Simulation summary

PW91 gives a (11-20)-oriented surface of hexagonal Cu$_2$GaBi intermetallic (P-6m2, #187) (film thickness 8.1 Å) a work function of 4.5 eV.